{"formula": "Sc2RuSi2", "sg": "C2/m", "case": "compare: mixture", "xc": "BEEF-vdW against the same mixture relaxed again", "energy in BEEF-vdW above the mixture of its competing phases [meV per atom]": 17}
{"formula": "hexagonal MgCo6Ge6", "sg": "No. 191", "case": "compare: mixture", "xc": "BEEF-vdW against the same mixture relaxed again", "energy in BEEF-vdW above the mixture of its competing phases [meV per atom]": 5}
{"formula": "CaLaAlO4", "sg": "I4mm", "case": "compare: mixture", "xc": "BEEF-vdW against the same mixture relaxed again", "energy in BEEF-vdW above the mixture of its competing phases [meV per atom]": 26}
{"formula": "MgAgAs-type PrNiBi", "case": "compare: mixture", "xc": "BEEF-vdW against the same mixture relaxed again", "energy in BEEF-vdW above the mixture of its competing phases [meV per atom]": -10}
{"formula": "orthorhombic Tb2Ni2Sn", "sg": "No. 71", "case": "compare: mixture", "xc": "BEEF-vdW against the same mixture relaxed again", "energy in BEEF-vdW above the mixture of its competing phases [meV per atom]": -15}
{"formula": "CoSbS", "sg": "P213", "case": "compare: mixture", "xc": "BEEF-vdW against the same mixture relaxed again", "energy in BEEF-vdW above the mixture of its competing phases [meV per atom]": -99}